r²SCAN run on amorphous In-Zn oxide (In:Zn = 1:2), H atom (of a hydroxyl; nearest O at 0.965 and 2.73 Å; its O has Zn at 2.05 Å (which has 4 O), In at 2.14 Å (5 O)) at interstitial H (charge -1; as a hydroxyl; nearest metals Zn at 2.7 Å, In at 2.7 Å, Zn at 2.8 Å, Zn at 3.1 Å and Zn at 3.1 Å) (remark: such values missed their lab check, which had only other elements; a learned potential made the glass; it may ionize in a larger cell; metals trap two of the electrons, and in HSE06 such forms are almost never as stable as charge +1; includes a lasting rearrangement of the glass) finished: ²H C_Q = 0.310 MHz, quadrupole asymmetry parameter η = 0.06
r²SCAN run on amorphous 1:4:1 indium-gallium-zinc oxide, H atom (neighbours Ga at 1.58 Å (which has 4 O), Ga at 1.92 Å (5 O); nearest O at 2.30 and 2.50 Å) at an O vacancy holding one H (charge -1; as H on metal; the missing O was bonded to 2 Ga; nearest metals Ga at 1.9 Å, Ga at 2.3 Å, Zn at 2.6 Å, Ga at 2.9 Å and Zn at 3.0 Å) (remark: such values missed their lab check, which had only other elements; a learned potential made the glass; metals trap two of the electrons, and in HSE06 such forms are almost never as stable as charge +1) finished: ²H C_Q = 0.088 MHz, quadrupole asymmetry parameter η = 0.14